First-principles data

HSEsol run on Hf2Ta3Pt (space group #166) (remark: without LO-TO splitting) finished: highest Γ-point phonon frequency = 249 1/cm
HISS+SOC run on D022 TaAl3 (space group #139), +2% biaxial strain in the (001) plane, other dimensions held finished: DOS within ~0.2 eV of E_F = 0.103 states/eV per atom, strain-induced change in total energy = 14.20 meV per atom, average in-plane normal stress (+ tensile, − compressive) = 6.979 GPa
optB88-vdW run on LaYRhGe (space group Amm2) finished: DOS within ~0.2 eV of E_F = 0.737 states/eV per atom, mean carrier speed at the Fermi energy = 2.994 10⁵ m/s
rev-vdW-DF2 run on SrHg2Sn2 (space group #139) (remark: without LO-TO splitting) finished: highest Γ-point phonon frequency = 133 1/cm
PBEsol+DMFT run on Mg2MnHgTe4 (space group #156) (remark: not the ground state) finished: calculated energy gap = 0.79 eV
SOGGA run on Cs3NaTe (space group #221) finished: ΔH_f = -0.47 eV per atom
optB88-vdW run on HgInAlTe4 (space group #82) finished: m_e* = 0.10 m₀
hybrid DFT (HSE06) run on AuGaTe2 (space group #122) finished: average volume per atom = 29.9 Å³/atom
SCAN run on Au4AgIn (space group C2/m), -1.6% uniaxial strain along [001] finished: DOS within ~0.2 eV of E_F = 0.288 states/eV per atom
r2SCAN+D3(BJ) run on rhombohedral Bi2Te3 (space group #166), at 6 GPa finished: a = 4.248 Å, length of lattice vector c = 29.54 Å, mass per unit volume = 8.642 g/cm³, mean nearest-neighbour distance = 3.032 Å, shortest Te–neighbor distance in the first coordination shell = 3.001 Å, distance from tellurium to the furthest atom in its first coordination sphere = 3.157 Å [experimental value: Bi2Te3 (R-3m) at ambient pressure: density 7.73 g/cm³ (298 K); Bi2Te3 (tellurobismuthite, R-3m) at ambient pressure: a = 4.383, c = 30.487 Å (hexagonal axes)]
hybrid DFT (HSE06) run on LaTi2MgC (space group #123) finished: polycrystalline shear modulus in the Voigt-Reuss-Hill approximation = 49.90 GPa, aggregate Young's modulus Y (VRH) = 127.3 GPa, single-crystal elastic constant C11 = 163.3 GPa, single-crystal elastic constant C12 = 100.3 GPa, single-crystal elastic constant C13 = 27.15 GPa, single-crystal elastic constant C33 = 216.3 GPa
DFT (PBEsol) run on Ti3Ni3GeSi2 (space group #189) finished: lowest optical-branch frequency at the BZ center (negative for an imaginary mode) = 126.3 1/cm